With r2SCAN meta-GGA, we obtain for YCo2Sn (I4/mmm) (on the lattice of YRh2Sn) a mean distance to the nearest neighbour of 2.868 Å and a mean distance from the Co site to its 14 nearest neighbours of 3.056 Å.

With r2SCAN meta-GGA, we obtain for Sc2HfPd (P4/mmm) (on the lattice of Sc2HfCu) a mean distance to the nearest neighbour of 2.912 Å and a mean distance from the Pd site to its 12 nearest neighbours of 2.940 Å.

With r2SCAN meta-GGA, we obtain for Sc3GaN4 (Cmmm) (-1.5% biaxial strain in the (010) plane, other dimensions held) a mean distance to the nearest neighbour of 2.166 Å, a shortest distance from Ga to its first shell of neighbours of 2.133 Å and a longest distance from Ga to its first shell of neighbours of 2.288 Å.

Calculations on HfNb2TaN4 (P3m1) (on the lattice of HfNb2VN4) with r2SCAN meta-GGA yield a mean distance to the nearest neighbour of 2.175 Å and a mean distance from the Ta site to its 6 nearest neighbours of 2.171 Å.

With r2SCAN meta-GGA, we obtain for CdPb2SnTe4 (P2/m) (on the lattice of MgPb2SnTe4) a mean distance to the nearest neighbour of 3.132 Å and a mean distance from the Cd site to its 6 nearest neighbours of 3.088 Å.

With r2SCAN meta-GGA, we obtain for ordered Ba0.8Ca0.2Te (R-3m) (on the lattice of Ba4SrTe5) a mean distance to the nearest neighbour of 3.477 Å and a mean distance from the Ca site to its 6 nearest neighbours of 3.332 Å.

With r2SCAN meta-GGA, we obtain for Cd2InGa3O8 (R-3m) (on the lattice of Zn2InGa3O8) a mean distance to the nearest neighbour of 1.981 Å and a mean distance from the Cd site to its 4 nearest neighbours of 2.079 Å.

Calculations on TaMo2W3 (P4/mmm) (on the lattice of TaNb2W3) with r2SCAN meta-GGA yield a mean distance to the nearest neighbour of 2.783 Å and a mean distance from the Mo site to its 8 nearest neighbours of 2.778 Å.

Calculations on HfCuAl (Immm) (on the lattice of HfCuZn) with r2SCAN meta-GGA yield a mean distance to the nearest neighbour of 2.583 Å and a mean distance from the Al site to its 11 nearest neighbours of 2.790 Å.

With r2SCAN meta-GGA, we obtain for Hg4SiGe3Te4 (P3m1) (-2.25% biaxial strain in the (0001) plane, other dimensions held) a mean distance to the nearest neighbour of 2.801 Å, a shortest distance from Te to its first shell of neighbours of 2.713 Å and a longest distance from Te to its first shell of neighbours of 2.848 Å.

With r2SCAN+D3(BJ), we obtain for AlSBr (Pmn2_1) (on the lattice of GaSBr) a mean distance to the nearest neighbour of 2.255 Å and a mean distance from the Al site to its 4 nearest neighbours of 2.279 Å.

Calculations on Lu2MnCo2 (Immm) (on the lattice of Y2MnCo2) with DFT (PBEsol) yield a mean distance to the nearest neighbour of 2.578 Å and a mean distance from the Lu site to its 15 nearest neighbours of 3.103 Å.